AgZn2AlTe4 (I-42m, #121), (1 0 1) face; r2SCAN+rVV10; specific surface energy 0.50 J m⁻²
PbTiS2 (R-3m, #166), (0001) face; DFT (r2SCAN); specific surface energy 0.33 J m⁻²
Cd4ZnS5 (R3m, #160), (11-20) face; r2SCAN+rVV10; specific surface energy 0.54 J m⁻²
AgCuCdSiTe4 (I-4, #82), (1 1 0) face; r2SCAN+rVV10 (remark: perhaps lowered by a distortion); specific surface energy 0.54 J m⁻²
Te2O5 (P21), (001) surface; DFT (r2SCAN); specific surface energy 0.54 J m⁻²
Li4CoTeO6 (C2, #5), (1 1 -1) face; DFT (r2SCAN) (remark: may be polar); specific surface energy 0.93 J m⁻²
Dy2Hg3 (I4/mmm), (112) surface; DFT (r2SCAN); specific surface energy 0.84 J m⁻²
Pb2TeSe (R-3m, #166), (21-34) face; DFT (r2SCAN); specific surface energy 0.27 J m⁻²
Ho2Tm2Co3 (R-3m, #166), (0001) face; DFT (r2SCAN); specific surface energy 0.86 J m⁻²
Ti4NbCo5 (P4/mmm, #123), (1 0 5) face; DFT (r2SCAN); specific surface energy 2.35 J m⁻²
Mg3Se2S (Cmc21, #36), (0 1 0) face; DFT (r2SCAN); specific surface energy 0.54 J m⁻²
AuSi (Cmcm, #63), (0 2 1) face; DFT (r2SCAN); specific surface energy 0.68 J m⁻²
ZnBeGe2N4 (I-4, #82), (1 0 0) face; DFT (r2SCAN); specific surface energy 2.51 J m⁻²
Sr2CuGeSi2 (Fmmm), (010) surface; DFT (r2SCAN); specific surface energy 1.16 J m⁻²
AgHgTeF (Pmma), (111) surface; DFT (r2SCAN); specific surface energy 0.11 J m⁻²
scandium monotelluride (P63/mmc, #194), (10-11) face; r2SCAN+rVV10; specific surface energy 0.83 J m⁻²